SiCl4 adsorbed on bare amorphous HfO2, coverage 0.84 per nm², reacted: split into SiCl2 (on O) and 2 × Cl (on Hf), 2 Si-Cl bonds opened by ωB97M-V//r²SCAN+rVV10 (remark: not checked against measurements; one small patch, and a learned potential made the glass; other products may be lower) => E_ads for reactive adsorption from the gas phase (negative if exothermic) -3.43 eV
adsorbed Cl2 on Si(110):H with every surface Si site bearing one H, coverage 0.80 per nm², reacted: split into 2 × Cl (on Si), 1 Cl-Cl bond opened by HSE06-D3//r²SCAN+rVV10 (remark: not checked against measurements; other products may be lower) => E_ads for reactive adsorption from the gas phase (negative if exothermic) -3.13 eV